Computed values

Crystal	Space group	Functional	Remark	Bulk over shear modulus	Longitudinal sound speed [km/s]	Transverse sound speed [km/s]	Mean sound speed [km/s]	Debye temperature [K]	Minimum lattice thermal conductivity [W/(m K)]
Ga$_2$Cu$_3$Sr$_2$	C2/m	DFT (r2SCAN)	metallic, and in good metals electrons carry most of the heat	2.99	3.75	1.80	2.03	219	0.54
V$_2$EuO$_6$	C2/m	DFT (r2SCAN)	-	1.12	4.10	2.62	2.88	349	0.86
LaNiAuAl5	Imm2	DFT (r2SCAN)	metallic, and in good metals electrons carry most of the heat	1.66	5.52	3.19	3.54	401	0.96
Sc$_6$GeC$_2$S$_3$	C2/m	DFT (r2SCAN)	metallic, and in good metals electrons carry most of the heat	1.43	7.41	4.46	4.93	574	1.4